Computed values

With hybrid DFT (HSE06), we obtain for MgSiAsP in P1, No. 1 (ordering with P1 symmetry, 58% of pairs unlike) a V/N of 22 Å³/atom.

Calculations on FeBi2F8 in C2/m, No. 12 with DFT (r2SCAN) yield a highest spin magnetic moment among all atomic sites of 3.530 μB.